Computed values

| crystal | case | functional | result |
|---|---|---|---|
| gaseous As2 | name: diarsenic | ωB97X-D3(BJ) | Hirshfeld charge on each As atom 0.00 e |
| gaseous As4⁺ | doublet, cation of: tetraarsenic | ωB97X-D3(BJ) | Hirshfeld charge on each As atom 0.25 e; Hirshfeld spin population on each As atom 0.25 |